| Crystal | Symmetry | Case | Theory | Remark | Result |
|---|---|---|---|---|---|
| In₃NAsSb | P3m1, no. 156 | - | revPBE+D3(BJ) | - | electronic DOS in a window of about ±0.4 eV centered on the Fermi energy 0.144 states/eV per atom |
| zinc telluride ZnTe | Cmcm, no. 63 | - | LDA | - | electronic DOS in a window of about ±0.4 eV centered on the Fermi energy 0.283 states/eV per atom |
| lithium zinc oxide LiZn₂O₃ | C2/c, no. 15 | - | r²SCAN+D3(BJ) | doubtful | electronic DOS in a window of about ±0.4 eV centered on the Fermi energy 0.574 states/eV per atom |
| W₂SeTe₃ | Pm, no. 6 | - | SCAN | - | electronic DOS in a window of about ±0.4 eV centered on the Fermi energy 0.219 states/eV per atom |
| CP₂ | Pa3̄, no. 205 | - | GGA-PBEsol | - | electronic DOS in a window of about ±0.4 eV centered on the Fermi energy 0.419 states/eV per atom |
| Ti₂NbCN₂ | Amm2, no. 38 | (100) plane strained biaxially by +0.5% | r²SCAN+rVV10 | - | electronic DOS in a window of about ±0.4 eV centered on the Fermi energy 0.371 states/eV per atom |
| hafnium zirconium niobium oxide Hf₂ZrNbO₈ | Pmm2, no. 25 | (001) plane strained biaxially by -2% | GGA-PBE | doubtful: the average over energy may be far from the value at the Fermi level itself, and can even change the other way | electronic DOS in a window of about ±0.4 eV centered on the Fermi energy 0.269 states/eV per atom |
| tin germanide Sn₃Ge₅ | Pm, no. 6 | - | LDA | - | electronic DOS in a window of about ±0.4 eV centered on the Fermi energy 0.094 states/eV per atom |
| tantalum tin platinum telluride TaSnPt₂Te₈ | P2/m, no. 10 | (001) plane strained biaxially by +0.75% | r²SCAN+D3(BJ) | - | electronic DOS in a window of about ±0.4 eV centered on the Fermi energy 0.503 states/eV per atom; strain energy Es 0.558 meV atom⁻¹; average in-plane stress (tensile positive) 0.497 GPa |
| TaSi₂CGe₂ | P3m1, no. 156 | - | GGA-PBE | - | electronic DOS in a window of about ±0.4 eV centered on the Fermi energy 0.378 states/eV per atom |
| niobium tungsten molybdenum sulfide NbW₂MoS₈ | Pmm2, no. 25 | at the lattice parameters of NbW₂MoSe₈ | TPSS | - | electronic DOS in a window of about ±0.4 eV centered on the Fermi energy 0.221 states/eV per atom |
| Re₄S₃Se₂Te₃ | P3m1, no. 156 | - | GGA-PBEsol | - | electronic DOS in a window of about ±0.4 eV centered on the Fermi energy 0.762 states/eV per atom |